orthorhombic Mo₂NiB₂, r²SCAN geometry, a < b < c setting
functional: HSE06 + Boltzmann transport with a constant relaxation time
remark: the same calculation in r2SCAN missed its lab check on Hall coefficients for a constant mean free path
low-field Hall coefficient R0 for H ∥ a at T = 295 K: 1.78 ×10⁻¹⁰ m³/C
normal Hall coefficient at 295 K (low field along b, negative for n-type conduction): -5.94 ×10⁻¹⁰ m³/C
low-field ordinary Hall coefficient RH at 295 K for B ∥ c: 3.38 ×10⁻¹⁰ m³/C
ordinary Hall coefficient R0 in the weak-field limit at 295 K, averaged over directions (negative for electron-like carriers): -0.260 ×10⁻¹⁰ m³/C

Cu2HfIn in Fm-3m, r2SCAN structure
functional: PBEsol + Boltzmann transport with a constant relaxation time
remark: the same calculation in r2SCAN missed its lab check on Hall coefficients for a constant mean free path
ordinary Hall coefficient R0 in the weak-field limit at 295 K (negative for electron-like carriers): -2.44 ×10⁻¹⁰ m³/C